{"compound": "Nb4TaW", "space_group": "No. 10", "method": "RPA@r2SCAN", "remark": "doubtful: it includes the strain energy of another functional's geometry", "enthalpy of mixing ΔH_mix from the I4/mmm end members Nb2W and Nb2Ta [meV/atom]": 11.39}